Task: estimate the DFT-r2SCAN result for PdZr2Hf (space group Cmcm).
Answer: magnetization M 0.0 μB per atom

Q: What does Boltzmann equation in PET-OMat, on a structure that the potential relaxed and DFT didn't give for Fe2F5 (space group P-1) (temperature: 300) (remark: without scattering by spins)?
A: The κ_lat along the b axis at 300 K from the phonon Boltzmann equation with a machine-learned potential is 1.21 W m-1 K-1 and the κ_L along c at 300 K (MLIP-BTE) is 2.02 W m-1 K-1.